{"compound": "zircon-type ZrSiO4", "system": "H(i)–La(Zr), charge 0, C1 symmetry, atom: the defect's H, with 1 O as neighbours", "method": "r2SCAN", "d(H···O) to the closest acceptor that O–H points towards [Å]": 1.89, "O···O distance to the nearest acceptor that the O–H bond points toward [Å]": 2.87, "O-H···O angle to the nearest acceptor that the O-H bond points toward [degrees]": 168}